When CsH2N in Cm is calculated with LDA (remark: without LO-TO splitting), the top zone-centre optical mode is 3413 1/cm.
When HgZn2Pb3Te6 in C2/m, no. 12 (on the lattice of Pb3Sn2HgTe6) is calculated with MACE-MPA-0 (machine-learned potential) (remark: without LO-TO splitting), the top zone-centre optical mode is 174 1/cm.